Simulation summary

When a Ga atom (bonded to 4 O at 1.85 to 1.88 Å) (the higher in coupling of 2 such) in amorphous In-Ga oxide (In:Ga = 1:5) (defect-free, quenched sample 5) is calculated with r2SCAN with semicore states (remark: such values missed their lab check; a learned potential made the glass), the C_Q(⁷¹Ga) is 13.9 MHz.

When a Ga atom (bonded to 5 O; to 4 O without the defect; 2.56 Å from the defect) at interstitial H (charge +1; as a hydroxyl; nearest metals Ga at 2.5 Å, Ga at 2.6 Å, Ga at 2.6 Å, Ga at 2.7 Å and Ga at 3.3 Å) in amorphous Ga-Zn-O with Ga:Zn = 5:1 is calculated with LAK on r2SCAN geometries (remark: such values missed their lab check; a learned potential made the glass; includes a lasting rearrangement of the glass), the C_Q(⁷¹Ga) is -13.3 MHz.

We ran r2SCAN with semicore states on a Ga atom (bonded to 4 O at 1.80 to 1.90 Å) (the 2nd highest in coupling of 5 such) in amorphous In-Ga-O with In:Ga = 1:2 (melt-quench model no. 6, without defects) (remark: such values missed their lab check; a learned potential made the glass) and found that its C_Q(⁷¹Ga) is 21.5 MHz.